Calculated properties

An O atom (bonded to 3 Ga; 2.50 Å from the defect) (the higher in shift of 2 such) at interstitial H (charge -1; as H on metal; nearest metals Ga at 1.5 Å, Ga at 1.9 Å, Ga at 2.9 Å, Ga at 3.2 Å and Ga at 3.3 Å) in Ga₂O₃ in the amorphous phase was studied in DFT (r2SCAN) (remark: not checked against measurements; a learned potential made the glass; usually not the lowest form at this charge; without the cell's charged background, about 0.2 eV higher per unit of positive charge; with the core hole its sign may differ), where its O 1s XPS binding energy shift (initial-state approximation) referenced to the mean of all O sites in the defect-free film equals 0.24 eV and its change in the atom's initial-state O 1s binding energy on introducing the defect equals -0.11 eV.

Within transition-state theory on HSE06-D3(BJ)//r2SCAN+rVV10, the reaction O-H* + Ru(EtCp)(dmpd) → O-Ru(EtCp)* + Hdmpd (Ru(EtCp)(dmpd) = (2,4-dimethylpentadienyl)(ethylcyclopentadienyl)ruthenium) on amorphous Ta₂O₅ film surface with an areal OH density of 4.7/nm² (1.27 nm² cell, gas at 10 Pa) (remark: r2SCAN+rVV10 missed its lab check on sticking probabilities; a lower path may exist; one patch of a glass that a learned potential made; the saddle may be that of another motion; the slab has a lower form; with estimated vibrations) is found to have an activation energy of the reaction from the adsorbed state, from the local Arrhenius slope at 250 °C of 0.79 eV, a log10(k/s⁻¹) from the adsorbed state at 250 °C of 5.2, a log10 k_r (reverse reaction, k_r in s⁻¹) at 250 °C of 11.0 and a log10 of the gross forward rate per site in s⁻¹ at 250 °C, not corrected for the reverse reaction of 4.1.

the gas-phase dissociation ZnH(SiMe3) → ZnH + SiMe3 was studied in r2SCAN-D4//ωB97X-D3(BJ) (remark: not checked against measurements), where its bond cleavage energy at 0 K equals 2.68 eV.

a slab model of the orthorhombic Pca21 ZrO₂ (101) surface (free-standing, 8 cation layers) (polar axis c, with 3 HF taken up on each face per 37 Å² cell) was studied in r2SCAN on r2SCAN+rVV10 geometries (remark: not checked against measurements), where its ΔE_bulk of the parent phase relative to the m-phase (P21/c) equals 50.0 meV per cation.

a two-atom system of uncharged I and Tl in free space (lowest electronic state found, relative to the separate atoms) was studied in scalar-relativistic CCSD(T) (remark: not checked against measurements), where its two-body interaction energy at 0.45 Å separation equals 6415.4 eV, its two-body interaction energy at 0.5 Å separation equals 4670.5 eV, its two-body interaction energy at 0.6 Å separation equals 2636.7 eV, its two-body interaction energy at 0.7 Å separation equals 1538.7 eV, its two-body interaction energy at 0.8 Å separation equals 939.6 eV and its two-body interaction energy at 0.9 Å separation equals 594.5 eV.

Within r2SCAN+rVV10//rev-vdW-DF2, NH* → H* + N* on Al/Ir-terminated IrAl(110) (remark: the same calculation in rev-vdW-DF2 missed its lab check) is found to have a transition-state energy relative to the adsorbed reactant of 1.59 eV.

the CH₃CH(CH₃)O/Ru(0001) adsorption system was studied in rev-vdW-DF2, where its net adsorbate charge (Bader partitioning of the electron density) equals -0.46 e, its work function shift on adsorption at 1 adsorbate per 1.02 nm² equals -0.80 eV and its highest unscaled harmonic adsorbate frequency ω_max equals 3016 cm-1.

A C atom (in C5MoO5; bonded to O and Mo, and to Cu of the surface; one of 2 alike) of the adsorbed product of the step Mo(CO)6 → Mo(CO)5* + CO* on Cu(111) (clean surface) (coverage 1.14 per nm²) was studied in r2SCAN ΔSCF on r2SCAN+rVV10 geometries (remark: not checked against measurements; the product may have lower forms), where its C 1s core-level shift (work function of the adsorbate-free surface added) with respect to C bound to O and Mo in gaseous molybdenum hexacarbonyl equals -2.56 eV, its initial-state part of the C 1s shift (relative to C bonded to O and Mo in gaseous hexacarbonylmolybdenum, after adding the adsorbate-free surface's work function) equals -0.02 eV and its final-state (screening) part of the C 1s shift (relative to C bonded to O and Mo in gaseous hexacarbonylmolybdenum, after adding the adsorbate-free surface's work function) equals -2.54 eV.